Computed values

Task: estimate the HSE06 result for InCo₂Hf (Fm3̄m, cubic) (remark: doubtful).
Answer: cell volume per atom 16 A^3/atom